Task: estimate the RPBE + Boltzmann transport result for Pd2In (Pnma) (remark: the same calculation in r2SCAN missed its lab check).
Answer: electron mean free path in the a direction at 295 K, as the ρλ product over the electron-phonon resistivity 8.57 nm, electron mean free path λ along b at 295 K, from the ρλ product and the phonon-limited resistivity 9.98 nm, electron mean free path λ along c at 295 K, from the ρλ product and the phonon-limited resistivity 12.6 nm, a-axis electron mean free path at 295 K (current-weighted average) 10.2 nm, current-weighted electron MFP along b at 295 K 11.4 nm and current-weighted electron MFP along c at 295 K 14.5 nm